crystal, space group, case, method, remark, result
HfGa, Pbcm, "r2SCAN structure, axes c < b < a", LAK + Boltzmann transport with a constant mean free path, the same calculation in r2SCAN missed its lab check; so anisotropic that a polycrystal's value can lie far from the mean, ordinary low-field Hall coefficient R_H for B ∥ a at 295 K (negative for electrons) -3.76 ×10⁻¹⁰ m³/C; ordinary Hall effect (OHE) coefficient in a weak b-axis magnetic field at 295 K (negative for electrons) -1.08 ×10⁻¹⁰ m³/C; weak-field ordinary Hall constant at 295 K for a c-axis field (positive if hole-like) -9.60 ×10⁻¹⁰ m³/C; direction-averaged ordinary low-field Hall coefficient R_H at 295 K (negative for electrons) -4.81 ×10⁻¹⁰ m³/C
hexagonal Ge3LaTi, P6_3/mmc, r2SCAN structure, HSE06 + Boltzmann transport with a constant mean free path, the same calculation in r2SCAN missed its lab check; a component's sign depends on the scattering that is assumed, ordinary low-field Hall coefficient R_H for B ∥ a at 295 K (negative for electrons) -3.26 ×10⁻¹⁰ m³/C; weak-field ordinary Hall constant at 295 K for a c-axis field (positive if hole-like) -12.2 ×10⁻¹⁰ m³/C; direction-averaged ordinary low-field Hall coefficient R_H at 295 K (negative for electrons) -6.22 ×10⁻¹⁰ m³/C
tetragonal BePd2, I4/mmm, r2SCAN structure, LAK + Boltzmann transport with a constant relaxation time, the same calculation in r2SCAN missed its lab check on Hall coefficients for a constant mean free path; a component's sign depends on the scattering that is assumed, ordinary low-field Hall coefficient R_H for B ∥ a at 295 K (negative for electrons) -0.782 ×10⁻¹⁰ m³/C; weak-field ordinary Hall constant at 295 K for a c-axis field (positive if hole-like) -0.258 ×10⁻¹⁰ m³/C; direction-averaged ordinary low-field Hall coefficient R_H at 295 K (negative for electrons) -0.608 ×10⁻¹⁰ m³/C
cubic Li3Pb, Fm-3m, r2SCAN structure, LAK + Boltzmann transport with a constant mean free path, the same calculation in r2SCAN missed its lab check, weak-field ordinary Hall coefficient at 295 K 2.44 ×10⁻¹⁰ m³/C
Hf2Ge, I4/mcm, r2SCAN structure, LAK + Boltzmann transport with a constant relaxation time, the same calculation in r2SCAN missed its lab check on Hall coefficients for a constant mean free path; so anisotropic that a polycrystal's value can lie far from the mean, ordinary low-field Hall coefficient R_H for B ∥ a at 295 K (negative for electrons) 2.71 ×10⁻¹⁰ m³/C; weak-field ordinary Hall constant at 295 K for a c-axis field (positive if hole-like) 21.5 ×10⁻¹⁰ m³/C; direction-averaged ordinary low-field Hall coefficient R_H at 295 K (negative for electrons) 8.99 ×10⁻¹⁰ m³/C
orthorhombic BIrLi, Fddd, "r2SCAN structure, axes a < b < c", PBEsol + Boltzmann transport with a constant mean free path, the same calculation in r2SCAN missed its lab check, ordinary low-field Hall coefficient R_H for B ∥ a at 295 K (negative for electrons) 19.8 ×10⁻¹⁰ m³/C; ordinary Hall effect (OHE) coefficient in a weak b-axis magnetic field at 295 K (negative for electrons) 15.9 ×10⁻¹⁰ m³/C; weak-field ordinary Hall constant at 295 K for a c-axis field (positive if hole-like) -23.4 ×10⁻¹⁰ m³/C; direction-averaged ordinary low-field Hall coefficient R_H at 295 K (negative for electrons) 4.11 ×10⁻¹⁰ m³/C
cubic Ag8Ca3, Im-3m, r2SCAN structure, r2SCAN + Boltzmann transport with a constant relaxation time, this method missed its lab check on Hall coefficients for a constant mean free path, weak-field ordinary Hall coefficient at 295 K -4.07 ×10⁻¹⁰ m³/C
B33 NiZr, Cmcm, "r2SCAN structure, axes a < c < b", PBEsol + Boltzmann transport with a constant relaxation time, the same calculation in r2SCAN missed its lab check on Hall coefficients for a constant mean free path; the lattice has imaginary phonons at 295 K in one or more functionals; a component's sign depends on the scattering that is assumed, ordinary low-field Hall coefficient R_H for B ∥ a at 295 K (negative for electrons) -1.93 ×10⁻¹⁰ m³/C; ordinary Hall effect (OHE) coefficient in a weak b-axis magnetic field at 295 K (negative for electrons) -0.048 ×10⁻¹⁰ m³/C; weak-field ordinary Hall constant at 295 K for a c-axis field (positive if hole-like) -1.91 ×10⁻¹⁰ m³/C; direction-averaged ordinary low-field Hall coefficient R_H at 295 K (negative for electrons) -1.30 ×10⁻¹⁰ m³/C
Zr2Cu, I4/mmm, r2SCAN structure, r2SCAN + SOC + Boltzmann transport with a constant mean free path, the same calculation in r2SCAN missed its lab check; the lattice has imaginary phonons at 295 K in one or more functionals; the mean Hall coefficient's sign depends on the scattering that is assumed, ordinary low-field Hall coefficient R_H for B ∥ a at 295 K (negative for electrons) -3.42 ×10⁻¹⁰ m³/C; weak-field ordinary Hall constant at 295 K for a c-axis field (positive if hole-like) -2.75 ×10⁻¹⁰ m³/C; direction-averaged ordinary low-field Hall coefficient R_H at 295 K (negative for electrons) -3.20 ×10⁻¹⁰ m³/C
ScZn2, P63/mmc, r2SCAN structure, HSE06 + Boltzmann transport with a constant relaxation time, the same calculation in r2SCAN missed its lab check on Hall coefficients for a constant mean free path, ordinary low-field Hall coefficient R_H for B ∥ a at 295 K (negative for electrons) -0.444 ×10⁻¹⁰ m³/C; weak-field ordinary Hall constant at 295 K for a c-axis field (positive if hole-like) -1.91 ×10⁻¹⁰ m³/C; direction-averaged ordinary low-field Hall coefficient R_H at 295 K (negative for electrons) -0.932 ×10⁻¹⁰ m³/C
orthorhombic HfRuSi, Ima2, "r2SCAN structure, axes c < a < b", HSE06 + Boltzmann transport with a constant relaxation time, the same calculation in r2SCAN missed its lab check on Hall coefficients for a constant mean free path; so anisotropic that a polycrystal's value can lie far from the mean, ordinary low-field Hall coefficient R_H for B ∥ a at 295 K (negative for electrons) 1.61 ×10⁻¹⁰ m³/C; ordinary Hall effect (OHE) coefficient in a weak b-axis magnetic field at 295 K (negative for electrons) 9.80 ×10⁻¹⁰ m³/C; weak-field ordinary Hall constant at 295 K for a c-axis field (positive if hole-like) -5.17 ×10⁻¹⁰ m³/C; direction-averaged ordinary low-field Hall coefficient R_H at 295 K (negative for electrons) 2.08 ×10⁻¹⁰ m³/C
tetragonal CuHfSi2, P4/nmm, r2SCAN structure, r2SCAN + SOC + Boltzmann transport with a constant mean free path, the same calculation in r2SCAN missed its lab check, ordinary low-field Hall coefficient R_H for B ∥ a at 295 K (negative for electrons) 6.24 ×10⁻¹⁰ m³/C; weak-field ordinary Hall constant at 295 K for a c-axis field (positive if hole-like) 1.36 ×10⁻¹⁰ m³/C; direction-averaged ordinary low-field Hall coefficient R_H at 295 K (negative for electrons) 4.62 ×10⁻¹⁰ m³/C
B19 AuCd, Pmma, "r2SCAN structure, axes b < a < c", LAK + Boltzmann transport with a constant mean free path, the same calculation in r2SCAN missed its lab check; the mean Hall coefficient's sign depends on the scattering that is assumed, ordinary low-field Hall coefficient R_H for B ∥ a at 295 K (negative for electrons) 0.522 ×10⁻¹⁰ m³/C; ordinary Hall effect (OHE) coefficient in a weak b-axis magnetic field at 295 K (negative for electrons) -0.361 ×10⁻¹⁰ m³/C; weak-field ordinary Hall constant at 295 K for a c-axis field (positive if hole-like) 0.408 ×10⁻¹⁰ m³/C; direction-averaged ordinary low-field Hall coefficient R_H at 295 K (negative for electrons) 0.190 ×10⁻¹⁰ m³/C
BaRu4Sb12, Im-3, r2SCAN structure, LAK + Boltzmann transport with a constant mean free path, the same calculation in r2SCAN missed its lab check; the mean Hall coefficient's sign depends on the scattering that is assumed, weak-field ordinary Hall coefficient at 295 K 7.97 ×10⁻¹⁰ m³/C
orthorhombic Al2BaSi2, Pnma, "r2SCAN structure, axes b < a < c", PBEsol + Boltzmann transport with a constant relaxation time, the same calculation in r2SCAN missed its lab check on Hall coefficients for a constant mean free path; the mean Hall coefficient's sign depends on the scattering that is assumed; so anisotropic that a polycrystal's value can lie far from the mean, ordinary low-field Hall coefficient R_H for B ∥ a at 295 K (negative for electrons) -17.1 ×10⁻¹⁰ m³/C; ordinary Hall effect (OHE) coefficient in a weak b-axis magnetic field at 295 K (negative for electrons) 15.9 ×10⁻¹⁰ m³/C; weak-field ordinary Hall constant at 295 K for a c-axis field (positive if hole-like) -3.33 ×10⁻¹⁰ m³/C; direction-averaged ordinary low-field Hall coefficient R_H at 295 K (negative for electrons) -1.53 ×10⁻¹⁰ m³/C
orthorhombic CaGe2Ni, Cmcm, "r2SCAN structure, axes c < a < b", PBEsol + Boltzmann transport with a constant mean free path, the same calculation in r2SCAN missed its lab check; a component's sign depends on the scattering that is assumed, ordinary low-field Hall coefficient R_H for B ∥ a at 295 K (negative for electrons) 2.48 ×10⁻¹⁰ m³/C; ordinary Hall effect (OHE) coefficient in a weak b-axis magnetic field at 295 K (negative for electrons) -0.584 ×10⁻¹⁰ m³/C; weak-field ordinary Hall constant at 295 K for a c-axis field (positive if hole-like) 2.28 ×10⁻¹⁰ m³/C; direction-averaged ordinary low-field Hall coefficient R_H at 295 K (negative for electrons) 1.39 ×10⁻¹⁰ m³/C
La3Tl5, Cmcm, "r2SCAN structure, axes b < a < c", r2SCAN + SOC + Boltzmann transport with a constant mean free path, the same calculation in r2SCAN missed its lab check, ordinary low-field Hall coefficient R_H for B ∥ a at 295 K (negative for electrons) -9.27 ×10⁻¹⁰ m³/C; ordinary Hall effect (OHE) coefficient in a weak b-axis magnetic field at 295 K (negative for electrons) -9.96 ×10⁻¹⁰ m³/C; weak-field ordinary Hall constant at 295 K for a c-axis field (positive if hole-like) 2.71 ×10⁻¹⁰ m³/C; direction-averaged ordinary low-field Hall coefficient R_H at 295 K (negative for electrons) -5.51 ×10⁻¹⁰ m³/C
hexagonal Au3Sr7, P6_3mc, r2SCAN structure, LAK + Boltzmann transport with a constant mean free path, the same calculation in r2SCAN missed its lab check, ordinary low-field Hall coefficient R_H for B ∥ a at 295 K (negative for electrons) -1.84 ×10⁻¹⁰ m³/C; weak-field ordinary Hall constant at 295 K for a c-axis field (positive if hole-like) 10.5 ×10⁻¹⁰ m³/C; direction-averaged ordinary low-field Hall coefficient R_H at 295 K (negative for electrons) 2.29 ×10⁻¹⁰ m³/C
rhombohedral Al4C6Zr3, R-3m, r2SCAN structure, HSE06 + Boltzmann transport with a constant mean free path, the same calculation in r2SCAN missed its lab check; a component's sign depends on the scattering that is assumed; may not be converged; so anisotropic that a polycrystal's value can lie far from the mean, ordinary low-field Hall coefficient R_H for B ∥ a at 295 K (negative for electrons) 15.8 ×10⁻¹⁰ m³/C; weak-field ordinary Hall constant at 295 K for a c-axis field (positive if hole-like) 1.28 ×10⁻¹⁰ m³/C; direction-averaged ordinary low-field Hall coefficient R_H at 295 K (negative for electrons) 10.9 ×10⁻¹⁰ m³/C
cubic In2Pt, Fm-3m, r2SCAN structure, LAK + Boltzmann transport with a constant relaxation time, the same calculation in r2SCAN missed its lab check on Hall coefficients for a constant mean free path, weak-field ordinary Hall coefficient at 295 K 1.37 ×10⁻¹⁰ m³/C
orthorhombic GaLu6Ni2, Immm, "r2SCAN structure, axes a < b < c", r2SCAN + Boltzmann transport with a constant relaxation time, this method missed its lab check on Hall coefficients for a constant mean free path; a component's sign depends on the scattering that is assumed, ordinary low-field Hall coefficient R_H for B ∥ a at 295 K (negative for electrons) -3.10 ×10⁻¹⁰ m³/C; ordinary Hall effect (OHE) coefficient in a weak b-axis magnetic field at 295 K (negative for electrons) 12.6 ×10⁻¹⁰ m³/C; weak-field ordinary Hall constant at 295 K for a c-axis field (positive if hole-like) 7.99 ×10⁻¹⁰ m³/C; direction-averaged ordinary low-field Hall coefficient R_H at 295 K (negative for electrons) 5.82 ×10⁻¹⁰ m³/C
Ti3O, P-31c, r2SCAN structure, r2SCAN + Boltzmann transport with a constant mean free path, "this method missed its lab check; the mean Hall coefficient's sign depends on the scattering that is assumed; the bands' parts of the mean Hall coefficient nearly cancel, so unequal scattering could change even its sign; so anisotropic that a polycrystal's value can lie far from the mean", ordinary low-field Hall coefficient R_H for B ∥ a at 295 K (negative for electrons) -2.69 ×10⁻¹⁰ m³/C; weak-field ordinary Hall constant at 295 K for a c-axis field (positive if hole-like) 8.36 ×10⁻¹⁰ m³/C; direction-averaged ordinary low-field Hall coefficient R_H at 295 K (negative for electrons) 0.993 ×10⁻¹⁰ m³/C
Ta3Ni2Si, Fd-3m, r2SCAN structure, r2SCAN + Boltzmann transport with a constant mean free path, this method missed its lab check; the mean Hall coefficient's sign depends on the scattering that is assumed, weak-field ordinary Hall coefficient at 295 K -6.71 ×10⁻¹⁰ m³/C
413 MAX phase AlN3Ti4, -, r2SCAN structure, PBEsol + Boltzmann transport with a constant relaxation time, the same calculation in r2SCAN missed its lab check on Hall coefficients for a constant mean free path; a component's sign depends on the scattering that is assumed, ordinary low-field Hall coefficient R_H for B ∥ a at 295 K (negative for electrons) -23.0 ×10⁻¹⁰ m³/C; weak-field ordinary Hall constant at 295 K for a c-axis field (positive if hole-like) -35.3 ×10⁻¹⁰ m³/C; direction-averaged ordinary low-field Hall coefficient R_H at 295 K (negative for electrons) -27.1 ×10⁻¹⁰ m³/C
Sr3In4Pb, Cmcm, "r2SCAN structure, axes a < b < c", LAK + Boltzmann transport with a constant relaxation time, the same calculation in r2SCAN missed its lab check on Hall coefficients for a constant mean free path; the mean Hall coefficient's sign depends on the scattering that is assumed; so anisotropic that a polycrystal's value can lie far from the mean, ordinary low-field Hall coefficient R_H for B ∥ a at 295 K (negative for electrons) -18.8 ×10⁻¹⁰ m³/C; ordinary Hall effect (OHE) coefficient in a weak b-axis magnetic field at 295 K (negative for electrons) 19.7 ×10⁻¹⁰ m³/C; weak-field ordinary Hall constant at 295 K for a c-axis field (positive if hole-like) 72.9 ×10⁻¹⁰ m³/C; direction-averaged ordinary low-field Hall coefficient R_H at 295 K (negative for electrons) 24.6 ×10⁻¹⁰ m³/C
tetragonal RuSn2, I4/mcm, r2SCAN structure, PBEsol + Boltzmann transport with a constant relaxation time, the same calculation in r2SCAN missed its lab check on Hall coefficients for a constant mean free path; a component's sign depends on the scattering that is assumed, ordinary low-field Hall coefficient R_H for B ∥ a at 295 K (negative for electrons) 1.70 ×10⁻¹⁰ m³/C; weak-field ordinary Hall constant at 295 K for a c-axis field (positive if hole-like) 0.850 ×10⁻¹⁰ m³/C; direction-averaged ordinary low-field Hall coefficient R_H at 295 K (negative for electrons) 1.42 ×10⁻¹⁰ m³/C
orthorhombic GaLaPd2, Pnma, "r2SCAN structure, axes c < b < a", r2SCAN + SOC + Boltzmann transport with a constant mean free path, the same calculation in r2SCAN missed its lab check; a component's sign depends on the scattering that is assumed, ordinary low-field Hall coefficient R_H for B ∥ a at 295 K (negative for electrons) 5.80 ×10⁻¹⁰ m³/C; ordinary Hall effect (OHE) coefficient in a weak b-axis magnetic field at 295 K (negative for electrons) -1.25 ×10⁻¹⁰ m³/C; weak-field ordinary Hall constant at 295 K for a c-axis field (positive if hole-like) 0.722 ×10⁻¹⁰ m³/C; direction-averaged ordinary low-field Hall coefficient R_H at 295 K (negative for electrons) 1.76 ×10⁻¹⁰ m³/C
orthorhombic InLa2Si2, Pbam, "r2SCAN structure, axes c < a < b", r2SCAN + SOC + Boltzmann transport with a constant mean free path, the same calculation in r2SCAN missed its lab check; a component's sign depends on the scattering that is assumed; so anisotropic that a polycrystal's value can lie far from the mean, ordinary low-field Hall coefficient R_H for B ∥ a at 295 K (negative for electrons) 2.85 ×10⁻¹⁰ m³/C; ordinary Hall effect (OHE) coefficient in a weak b-axis magnetic field at 295 K (negative for electrons) 2.17 ×10⁻¹⁰ m³/C; weak-field ordinary Hall constant at 295 K for a c-axis field (positive if hole-like) 31.7 ×10⁻¹⁰ m³/C; direction-averaged ordinary low-field Hall coefficient R_H at 295 K (negative for electrons) 12.3 ×10⁻¹⁰ m³/C
TiAs2-type HfSb2, -, "r2SCAN structure, axes c < a < b", r2SCAN + SOC + Boltzmann transport with a constant relaxation time, the same calculation in r2SCAN missed its lab check on Hall coefficients for a constant mean free path; the mean Hall coefficient's sign depends on the scattering that is assumed; so anisotropic that a polycrystal's value can lie far from the mean, ordinary low-field Hall coefficient R_H for B ∥ a at 295 K (negative for electrons) -16.8 ×10⁻¹⁰ m³/C; ordinary Hall effect (OHE) coefficient in a weak b-axis magnetic field at 295 K (negative for electrons) -37.2 ×10⁻¹⁰ m³/C; weak-field ordinary Hall constant at 295 K for a c-axis field (positive if hole-like) -80.5 ×10⁻¹⁰ m³/C; direction-averaged ordinary low-field Hall coefficient R_H at 295 K (negative for electrons) -44.8 ×10⁻¹⁰ m³/C
hexagonal SiSn3Zr5, P6_3/mcm, r2SCAN structure, HSE06 + Boltzmann transport with a constant relaxation time, the same calculation in r2SCAN missed its lab check on Hall coefficients for a constant mean free path; so anisotropic that a polycrystal's value can lie far from the mean, ordinary low-field Hall coefficient R_H for B ∥ a at 295 K (negative for electrons) -2.25 ×10⁻¹⁰ m³/C; weak-field ordinary Hall constant at 295 K for a c-axis field (positive if hole-like) -4.97 ×10⁻¹⁰ m³/C; direction-averaged ordinary low-field Hall coefficient R_H at 295 K (negative for electrons) -3.16 ×10⁻¹⁰ m³/C
orthorhombic AuCa, Cmcm, axes a < c < b, PBEsol + Boltzmann transport with electron-phonon scattering, the same calculation in r2SCAN missed its lab check on Hall coefficients for a constant mean free path, ordinary low-field Hall coefficient R_H for B ∥ a at 295 K (negative for electrons) -0.781 ×10⁻¹⁰ m³/C; ordinary Hall effect (OHE) coefficient in a weak b-axis magnetic field at 295 K (negative for electrons) 0.372 ×10⁻¹⁰ m³/C; weak-field ordinary Hall constant at 295 K for a c-axis field (positive if hole-like) 0.243 ×10⁻¹⁰ m³/C; direction-averaged ordinary low-field Hall coefficient R_H at 295 K (negative for electrons) -0.055 ×10⁻¹⁰ m³/C
rhombohedral KS2Zr, R-3m, r2SCAN structure, HSE06 + Boltzmann transport with a constant relaxation time, "the same calculation in r2SCAN missed its lab check on Hall coefficients for a constant mean free path; the lattice has imaginary phonons at 295 K in one or more functionals; so anisotropic that a polycrystal's value can lie far from the mean; numerically unsure, as it hardly conducts in one direction", ordinary low-field Hall coefficient R_H for B ∥ a at 295 K (negative for electrons) -4.10 ×10⁻¹⁰ m³/C; weak-field ordinary Hall constant at 295 K for a c-axis field (positive if hole-like) -3.22 ×10⁻¹⁰ m³/C; direction-averaged ordinary low-field Hall coefficient R_H at 295 K (negative for electrons) -3.81 ×10⁻¹⁰ m³/C